First-principles data

Within HISS, an O vacancy near the interface of amorphous SiO2 on one-layer MoS2 (2-coordinated site (all Si) in amorphous SiO2, 3.5 Å away from interface 2) (remark: one site in one model; a metastable level in HSE06; includes a wider rearrangement of the stack; not converged with the cell's size; the same calculation in HSE06 missed its lab check) is found to have a (+2/+1) charge transition level above the VBM of monolayer MoS2 of 0.81 eV.

A surface Mo atom (bonded to 10 Mo, and to N of the adsorbate; 0.2 Å above the adsorbate-free surface's top heavy atom; one of 3 alike) beside intact adsorbed Ta(NtBu)(NEt2)3 on bare Mo(110) (coverage 0.65 per nm²) was studied in RPBE ΔSCF on r²SCAN+rVV10 geometries (remark: its lab check passed, but had no case like this), where its binding energy of the Mo 3d5/2 photoemission line (zero at the Fermi level, calibrated using one measured line) equals 227.82 eV and its Mo 3d5/2 core-level shift with respect to the substrate line equals -0.08 eV.

Within r2SCAN, Ir diffusion by exchange with a vacancy in tetragonal tungsten disilicide (WSi2) [I4/mmm] (Ir substituting for Si together with an Si vacancy as the initial state, whose lowest-energy solute-vacancy complex places Ir on an W site) is found to have a Bader charge on Ir at the saddle point of -1.35 e, an Ir magnetic moment at the saddle point of 0 μB, a defect relaxation volume in the saddle-point configuration of 4.9 Å³, a shortest Ir-Si interatomic distance at the saddle point of 2.38 Å and a shortest Ir-W interatomic distance at the saddle point of 2.54 Å.

heavily germanium-doped AlAs (F-43m, 1.4×10²¹ dopant atoms/cm³ on 6.25% of the arsenic sites) (neutral dopants in a periodic supercell, lattice constants fixed at the undoped r2SCAN values, -43m site symmetry) was studied in r2SCAN (remark: not checked against measurements), where its average bond length around Ge equals 2.445 Å, its Ge off-centering distance equals 0.00 Å and its average bond length of the replaced host atom before doping equals 2.459 Å.

Within HSE06 ΔSCF on r²SCAN+rVV10 geometries, an N atom (in C8H23HfN4; bonded to 2 C and Hf; N-C 1.45 to 1.46 Å, N-Hf 2.07 Å; one of 2 alike) of reacted Hf(NMe2)4 (split into C8H23HfN4 (on C) and H (on C)) on bare diamond(100), with symmetric dimers (2×1) (coverage 0.99 per nm²) (remark: its lab check passed, but had no case like this; other products may be lower) is found to have a binding energy E_b of the nitrogen 1s level with respect to the vacuum level of the surface without adsorbates (calibrated to one measured line) of 402.69 eV.

Within r2SCAN, an In atom (bonded to 4 O and 1 H; to 5 O without the defect; 2.36 Å from the defect) at an O vacancy holding two H (charge 0; as two H on metals; the missing O was bonded to 4 In; nearest metals In at 2.1 Å, In at 2.2 Å, In at 2.4 Å, In at 2.9 Å and In at 3.9 Å) in amorphous In2O3 (remark: such values missed their lab check, which had only other elements; a learned potential made the glass) is found to have a ¹¹⁵In quadrupolar coupling constant C_Q of -259 MHz and a η_Q of 0.15.

A Ga atom (neighbours O at 1.86, 1.94, 1.94, 1.97 and 1.99 Å; nearest metal Ga at 2.97 Å) in amorphous indium-gallium oxide (1:1 In:Ga) (no defects, quench #6) was studied in r2SCAN (remark: not checked against measurements; a learned potential made the glass), where its initial-state contribution to the Ga 1s binding energy shift from the average over Ga atoms in the defect-free film equals 0.14 eV.

Within HSE06, interstitial Cr next to a substitutional In dopant in silicon (Si) (charge +1, spin 2, about Cs symmetry, nucleus: Si with 4 Si at 2.33 to 2.41 Å and 1 Cr at 2.56 Å, 2.56 Å from the atom with the most spin) (remark: the isotropic part lacks core polarization) is found to have an A_iso(²⁹Si) of 8.31 MHz and an axial component b of the ²⁹Si hyperfine tensor (A∥ = a + 2b) of 0.68 MHz.

An O atom (bonded to 2 In and 2 Zn; 3.37 Å from the defect) at interstitial H (charge +1; as a hydroxyl; nearest metals Zn at 2.4 Å, Zn at 2.5 Å, Zn at 2.5 Å, In at 2.6 Å and In at 2.7 Å) in amorphous InGaZnO_x (In/Ga/Zn molar ratio 5/1/3) was studied in r2SCAN (remark: such values missed their lab check; a learned potential made the glass; the structure isn't a minimum in HSE06; includes a lasting rearrangement of the glass; the sign means little, as η is near 1), where its ¹⁷O NMR quadrupolar coupling parameter C_Q equals 2.16 MHz and its η_Q equals 0.97.

Within HSE06, Ge substituting for Si next to Al substituting for Si in α-quartz silica [P3221] (μ_tot(q = 0) = 1 μB, μ_tot(q = -1) = 0 μB) (remark: such barriers missed their lab check, and real ones can be far lower) is found to have a Marcus hole-capture barrier, q = -1 of 0.02 eV.

Within a collision-limit estimate on ωB97M(2)//PBE0-D3(BJ), the gas-phase reaction YCl3(NCMe) → YCl3 + MeCN (NCMe: acetonitrile) (remark: not checked against measurements) is found to have a log10 of an upper bound on the high-pressure rate constant in s⁻¹ at 200 °C of 2.5.

Within HSE06 ΔSCF on r²SCAN+rVV10 geometries, a surface Ga atom (bonded to 3 O, and to F of the adsorbate; 0.1 Å above the adsorbate-free surface's top heavy atom) beside reacted MoF6 (split into F4Mo (on Ga and O) and 2 × F (on Ga)) on bare β-Ga2O3(010) (coverage 0.73 per nm²) (remark: its lab check passed, but had no case like this; the surface is metastable, as it has a lower form; its calibration, in a metal, may not carry over; other products may be lower) is found to have a binding energy E_b of the gallium 2p3/2 level with respect to the vacuum level of the surface without adsorbates (calibrated to one measured line) of 1122.71 eV.